Computed values

HSE06 gives CaZn2WN4 (space group Pbca) a calculated smallest direct gap of 3.60 eV and a calculated electronic band gap E_g with SOC included of 3.59 eV.
r²SCAN gives the (331) facet of G-phase Zr6Ni16Ge7 (no spin) a surface energy of 2.13 J m⁻².